Simulation summary

Crystal  System  Theory  Remark  Result
P4mm PbZr0.5Ti0.5O3(001) ferroelectric capacitor with RuO2-terminated SrRuO3(001) top and bottom electrodes in short circuit  17 cation planes thick, ending in PbO, ordered alloy, cubic perovskite SrRuO3 strained to fit the film, abrupt single-domain model, at the interface that the polarization points away from  r2SCAN+rVV10  not checked against measurements  areal density of O(film)–Ru(electrode) contacts 6.3 per nm²; shortest contact distance between film O and electrode Ru atoms 1.84 angstrom; ⟨d⟩ of O(film)–Ru(electrode) contacts 1.87 angstrom
P4mm BaTiO3(001) ferroelectric capacitor with RuO2-terminated SrRuO3(001) top and bottom electrodes in short circuit  25 cation planes thick, ending in BaO, cubic perovskite SrRuO3 strained to fit the film, abrupt single-domain model, at the interface that the polarization points toward  r2SCAN+rVV10  not checked against measurements  areal density of O(film)–Ru(electrode) contacts 6.4 per nm²; shortest contact distance between film O and electrode Ru atoms 2.06 angstrom; ⟨d⟩ of O(film)–Ru(electrode) contacts 2.06 angstrom; areal density of Ba(film)–O(electrode) contacts 25.4 per nm²; shortest contact distance between film Ba and electrode O atoms 2.79 angstrom; ⟨d⟩ of Ba(film)–O(electrode) contacts 2.79 angstrom
zero-bias MIM junction of FE Hf0.5Zr0.5O2(111) (Pca2_1) with Ru(0001) on both sides  6 cation planes thick, ordered alloy, hcp Ru strained to fit the film, abrupt single-domain model, polarization counted from cubic fluorite, with 1/4 O removed for each outermost cation at its top interface, polarized toward the top interface, at the interface that the polarization points away from  r2SCAN+rVV10  not checked against measurements  areal density of O(film)–Ru(electrode) contacts 11.0 per nm²; shortest contact distance between film O and electrode Ru atoms 1.98 angstrom; ⟨d⟩ of O(film)–Ru(electrode) contacts 2.18 angstrom; areal density of Zr(film)–Ru(electrode) contacts 17.7 per nm²; shortest contact distance between film Zr and electrode Ru atoms 2.95 angstrom; ⟨d⟩ of Zr(film)–Ru(electrode) contacts 3.43 angstrom